Mo1 Ta1 Te4 [Pmn21, no. 31] by r2SCAN+rVV10 => calculated electronic band gap 0.00 eV
MgWO4 [Pbcn] by the Bethe-Salpeter equation (on r2SCAN's bands) => lowest singlet exciton binding energy from the Bethe–Salpeter equation 0.779 eV, energy separation from S1 to the first bright excitonic state 105 meV, energy spacing from the lowest singlet exciton (S1) to the first nondark one 105 meV, total oscillator strength f_tot of the first bright exciton 1.55 per nm³, first bright exciton's oscillator strength in its most strongly absorbed polarisation 4.6 per nm³, singlet–triplet energy gap ΔEST 170.1 meV